Computed values

rhombohedral Ca2O6ScTa (space group R-3); r2SCAN+D3(BJ)-ATM; lowest optical phonon at the zone centre (negative if imaginary): -87.91 cm⁻¹; mean electronic relative permittivity: 4.286; long-wavelength refractive index (mean over directions): 2.070; birefringence (extraordinary less ordinary index): -0.024
tetragonal Ag2CuRbS2 (space group I4/mmm), same cell size and shape as RbNa2CuS2; MACE-MPA-0 (machine-learned potential); lowest optical phonon at the zone centre (negative if imaginary): -36.67 cm⁻¹
trigonal LaLu2NO2 (space group P-3m1); GGA-PBEsol; lowest optical phonon at the zone centre (negative if imaginary): 97.43 cm⁻¹; resistivity from phonons at 300 K (in the basal plane): 11.32 μΩ cm; resistivity from phonons at 300 K (along c): 18.94 μΩ cm; electron-phonon coupling constant λ: 0.178; electrons' mean free path at 300 K: 19.67 nm
NbS2F2 (space group P-1), at 4 GPa; r2SCAN+D3(BJ); lowest optical phonon at the zone centre (negative if imaginary): 131.0 cm⁻¹